Computed values

formula	system	theory	remark	BE(O 1s) relative to E_vac of the surface prior to adsorption (single-line experimental calibration) [eV]	XPS chemical shift of O 1s from the substrate component [eV]	initial-state O 1s chemical shift referenced to the substrate signal [eV]	O 1s final-state shift vs. the substrate line [eV]
hydroxylated (001) face of monoclinic-phase HfO2 bearing 7.6 bridging OH groups per square nanometer	surface O atom (bonded to H and 2 Hf, and to Hf of the adsorbate; 0.2 Å above the adsorbate-free surface's top heavy atom) beside intact adsorbed HfCp(NMe2)3, at a coverage of 0.95/nm²	r2SCAN ΔSCF on r2SCAN+rVV10 geometries	its lab check passed, but had no case like this; partly dissociated, with a bond stretched by over 18%; at best metastable, as a reacted form is lower	536.75	1.45	0.68	0.77